α-cristobalite SiO2(101) surface with 4.9 single silanol groups/nm², reaction Sn-O-H* + AlMe3 → Sn-O-AlMe2* + CH4 (next cycle's ligand exchange; following O-H* + SnCl4 → O-SnCl3* + HCl and then O-SnCl3* + H2O → O-SnCl2(OH)* + HCl and then O-SnCl2(OH)* + H2O → O-SnCl(OH)2* + HCl and then O-SnCl(OH)2* + H2O → O-Sn(OH)3* + HCl; the grafted Sn is bonded to one O and one OH of the surface), simulation cell of area 1.63 nm² by transition-state theory on HSE06-D3(BJ)//r2SCAN+rVV10 (remark: r2SCAN+rVV10 missed its lab check on barriers; the starting surface has a lower form) -> common logarithm of the rate coefficient in s⁻¹ for reaction from the adsorbed state at T = 100 °C 5.5, common logarithm of the rate coefficient in s⁻¹ for reaction from the adsorbed state at T = 200 °C 6.9, common logarithm of the rate coefficient in s⁻¹ for reaction from the adsorbed state at T = 300 °C 7.9, common logarithm of the rate coefficient in s⁻¹ for reaction from the adsorbed state at T = 400 °C 8.5